r2SCAN run on In segregated at the Σ5 (210)[001] symmetric tilt grain boundary in fcc Rh, area per solute atom of 0.81 nm² (remark: this method missed its lab check) finished: E_seg at the most favorable segregation site, relative to a substitutional site in bulk Rh (negative if bound) = -0.76 eV
r2SCAN run on ruthenium segregated at the Rh(111)∥TiN(001) coincidence interface, on the highest-compression Rh site, 1 solute per 1.00 nm², 16:11 surface-cell ratio, 4.3° in-plane rotation, TiN under 2.4% and -0.8% strain (remark: not checked against measurements; an idealized interface, with no sites tried inside the TiN) finished: E_seg relative to a substitutional site in bulk Rh (negative if bound) = 0.03 eV
r2SCAN run on Rh(111)/bcc Ta(110) CSL heterointerface containing Co, most compressed Rh site, 0.75 nm² per solute atom, 6:5 surface-cell supercell match, 19.5° in-plane twist, strain of -0.4% and -2.4% applied to Ta (remark: not checked against measurements; an idealized interface, with no sites tried inside the Ta) finished: E_seg relative to a substitutional site in bulk Rh (negative if bound) = 0.04 eV
r2SCAN run on Ag segregant at the Ta-terminated Rh(111)/WC-type TaN(0001) coincidence interface, solute in place of Rh, 3.3 Å away from the interface plane, areal density one solute per 1.00 nm², 16:13 cell matching, rotation angle 13.9°, TaN in-plane strains of 1.5% and 1.5% (remark: not checked against measurements; an idealized interface, with no sites tried inside the TaN) finished: E_seg relative to a substitutional site in bulk Rh (negative if bound) = -0.38 eV
PBEsol run on Al-decorated coherent Rh(111)/Ru(0001) interface, areal solute density 1/0.75 nm⁻², commensurate 1:1 surface cells, θ = 0°, ε(Ru) = -0.6%, -0.6% (remark: not checked against measurements; an idealized interface, with no sites tried inside the Ru) finished: E_seg at the most favorable segregation site, relative to a substitutional site in bulk Rh (negative if bound) = 0.02 eV